## intermetallic MgIr(211) (space group Pm-3m, cubic)
r²SCAN+rVV10 results
surface energy γ: 2.1 J/m^2

## SnTaZr2ScC3(10-12) (space group P6_3mc, hexagonal)
r2SCAN results
surface energy γ: 2.0 J/m^2

## RhPdBi2 (space group P-3m1), (01-11) surface
r²SCAN+rVV10 results
surface energy γ: 1.0 J/m^2

## Hf3Sc2B2C4(10-13) (space group P6_3/mmc, hexagonal)
r2SCAN results
surface energy γ: 2.7 J/m^2

## Ge7Si9(001) (space group P1, triclinic)
r2SCAN results
surface energy γ: 1.3 J/m^2

## BeZrTe (space group Cmcm), (010) surface
r²SCAN+rVV10 results
surface energy γ: 0.2 J/m^2

## intermetallic Co2NiPt3(112) (space group Cmmm, orthorhombic)
r2SCAN results
surface energy γ: 2.1 J/m^2

## lithium silver arsenide Li2AgAs (space group Cmcm, orthorhombic), (110) face
r²SCAN+rVV10 results
surface energy γ: 0.6 J/m^2

## Al3CuPN5(101) (space group P2_1, monoclinic)
r2SCAN results
surface energy γ: 2.1 J/m^2

## Cr4GaSc3Co4O16(001) (space group P2, monoclinic)
r2SCAN results
remark: may be polar
surface energy γ: 1.5 J/m^2

## strontium cerium oxide Sr4CeO6 (space group R-3c, rhombohedral), (11-20) face
r2SCAN results
surface energy γ: 0.7 J/m^2

## intermetallic RbKSn2(100) (space group I4_1/acd, tetragonal)
r²SCAN+rVV10 results
surface energy γ: 0.3 J/m^2